beta-silicon nitride, Zn on the Si site, spin state with total moment 1 μB for defect charge +1 and 2 μB for defect charge 0 by HISS (remark: the spin is unsure; a lower electronic state was found; one vibration describes it poorly; from an extrapolated curve; such values missed their lab check) → HR factor, q = +1, starting at the q = 0 geometry 19
low quartz (silicon dioxide), Hg on the Si site, N↑ − N↓ equivalent to 0 μB at q = 0 and 1 μB at q = -1, higher-lying local minimum at q = 0 by DFT (r2SCAN) (remark: a lower electronic state was found; one vibration describes it poorly; such values missed their lab check) → HR factor, q = 0, starting at the q = -1 geometry 40, 1D effective phonon energy ħΩ, charge 0, 0/-1 CCD 11 meV, HR factor, q = -1, starting at the q = 0 geometry 80, 1D effective phonon energy ħΩ, charge -1, 0/-1 CCD 12 meV, FWHM at 0 K of the luminescence from electron capture by a centre of charge 0 0.49 eV, emission bandwidth at 0 K for hole capture by a center of charge -1 0.49 eV
monoclinic HfO2 in P21/c, interstitial Rh, net spin 1 μB at charge 0 and 0 μB at charge -1 by DD-r2SCAN (remark: one charge is never the lowest (negative U); a lower electronic state was found; one vibration describes it poorly; such values missed their lab check) → HR factor, q = 0, starting at the q = -1 geometry 66, 1D effective phonon energy ħΩ, charge 0, 0/-1 CCD 16 meV, HR factor, q = -1, starting at the q = 0 geometry 92, 1D effective phonon energy ħΩ, charge -1, 0/-1 CCD 19 meV
β-gallium(III) oxide in C2/m, No. 12, H interstitial neighboring an O vacancy, oxygen site having 3 gallium neighbours, mean distance 1.91 Å, excess of spin-up over spin-down worth 0 μB at charge +3 and 1 μB at charge +2, charge +3 relaxed to a metastable form by DFT (r2SCAN) (remark: it has rearranged away from the named sites; one charge is never the lowest (negative U); the pair isn't bound at some charges; one vibration describes it poorly; from an extrapolated curve; such values missed their lab check) → HR factor, q = +2, starting at the q = +3 geometry 56
wurtzite aluminum nitride in P6_3mc, No. 186, Ge on the Al site, spin state with total moment 1 μB for defect charge 0 and 0 μB for defect charge -1 by DFT (r2SCAN) (remark: one charge is never the lowest (negative U); one vibration describes it poorly; such values missed their lab check) → HR factor, q = 0, starting at the q = -1 geometry 33, 1D effective phonon energy ħΩ, charge 0, 0/-1 CCD 37 meV, HR factor, q = -1, starting at the q = 0 geometry 28, 1D effective phonon energy ħΩ, charge -1, 0/-1 CCD 53 meV, emission bandwidth at 0 K for hole capture by a center of charge -1 0.50 eV
monoclinic InGaZnO4 (IGZO) in P2/m, No. 10, Se on the O site, cation-ordered model, O sublattice site surrounded by 1 Ga + 3 In at 2.15 Å on average, spin moment 0 μB at charge +6 and 1 μB at charge +5, higher-energy local minimum at charge +6 by hybrid DFT (HSE06) (remark: it has rearranged away from the named sites; the same atoms are lower as another defect; a lower electronic state was found; one charge is never the lowest (negative U); an unsure charge correction; one vibration describes it poorly; such values missed their lab check) → HR factor, q = +6, starting at the q = +5 geometry 56, 1D effective phonon energy ħΩ, charge +6, +6/+5 CCD 44 meV, 1D effective phonon energy ħΩ, charge +5, +6/+5 CCD 24 meV
bixbyite indium(III) oxide, S on the O site, spin state with total moment 0 μB for defect charge +6 and 1 μB for defect charge +5 by HISS (remark: it has rearranged away from the named sites; the same atoms are lower as another defect; one charge is never the lowest (negative U); an unsure charge correction; one vibration describes it poorly; such values missed their lab check) → HR factor, q = +6, starting at the q = +5 geometry 52, 1D effective phonon energy ħΩ, charge +6, +6/+5 CCD 73 meV, 1D effective phonon energy ħΩ, charge +5, +6/+5 CCD 30 meV
4H-silicon carbide, H interstitial, spin state with total moment 0 μB for defect charge +1 and 1 μB for defect charge 0 by HISS (remark: one charge is never the lowest (negative U); one vibration describes it poorly; such values missed their lab check) → HR factor, q = +1, starting at the q = 0 geometry 20, 1D effective phonon energy ħΩ, charge +1, +1/0 CCD 150 meV, 1D effective phonon energy ħΩ, charge 0, +1/0 CCD 78 meV
diamond cubic silicon, substitutional Ta atom, spin state with total moment 0 μB for defect charge +1 and 1 μB for defect charge 0 by DD-r2SCAN (remark: one vibration describes it poorly; such values missed their lab check) → HR factor, q = +1, starting at the q = 0 geometry 6.8, 1D effective phonon energy ħΩ, charge +1, +1/0 CCD 12 meV, HR factor, q = 0, starting at the q = +1 geometry 46, 1D effective phonon energy ħΩ, charge 0, +1/0 CCD 12 meV, FWHM at 0 K of the luminescence from electron capture by a centre of charge +1 0.03 eV
monoclinic zirconium dioxide in P2_1/c, No. 14, S on the O site, O site with 3 Zr ligands, mean bond length 2.09 Å, net spin moment 0 μB when the charge is +4 and 1 μB when it is +3 by DD-r2SCAN (remark: it has rearranged away from the named sites; one charge is never the lowest (negative U); a lower electronic state was found; one vibration describes it poorly; such values missed their lab check) → HR factor, q = +4, starting at the q = +3 geometry 40, 1D effective phonon energy ħΩ, charge +4, +4/+3 CCD 69 meV, HR factor, q = +3, starting at the q = +4 geometry 66, 1D effective phonon energy ħΩ, charge +3, +4/+3 CCD 24 meV, FWHM at 0 K of the luminescence from electron capture by a centre of charge +4 0.46 eV
tetragonal HfSiO4 (hafnium orthosilicate) in I4_1/amd, No. 141, Hf vacancy, spin state with total moment 0 μB for defect charge -2 and 1 μB for defect charge -3 by DFT (r2SCAN) (remark: a lower electronic state was found; one charge is never the lowest (negative U); less sure for a partly filled level; one vibration describes it poorly; such values missed their lab check) → HR factor, q = -2, starting at the q = -3 geometry 8.8, 1D effective phonon energy ħΩ, charge -2, -2/-3 CCD 83 meV, HR factor, q = -3, starting at the q = -2 geometry 110, 1D effective phonon energy ħΩ, charge -3, -2/-3 CCD 40 meV
α-Al2O3 in R-3c, interstitial Ru, net spin 2 μB at charge 0 and 1 μB at charge -1 by HISS (remark: the spin is unsure; a lower electronic state was found; one charge is never the lowest (negative U); one vibration describes it poorly; from an extrapolated curve; such values missed their lab check) → HR factor, q = -1, starting at the q = 0 geometry 110
zinc-blende gallium(III) phosphide, Zn on the Ga site neighboring O on the P site, spin state with total moment 1 μB for defect charge -1 and 0 μB for defect charge -2 by HISS (remark: one charge is never the lowest (negative U); the pair isn't bound at some charges; one vibration describes it poorly; such values missed their lab check) → HR factor, q = -1, starting at the q = -2 geometry 79, 1D effective phonon energy ħΩ, charge -1, -1/-2 CCD 18 meV, HR factor, q = -2, starting at the q = -1 geometry 23, 1D effective phonon energy ħΩ, charge -2, -1/-2 CCD 21 meV, emission bandwidth at 0 K for hole capture by a center of charge -2 0.22 eV
diamond-cubic germanium, substitutional S atom, spin state with total moment 1 μB for defect charge +1 and 0 μB for defect charge 0 by DD-r2SCAN (remark: it has rearranged away from the named sites; one vibration describes it poorly; from an extrapolated curve; such values missed their lab check) → HR factor, q = +1, starting at the q = 0 geometry 37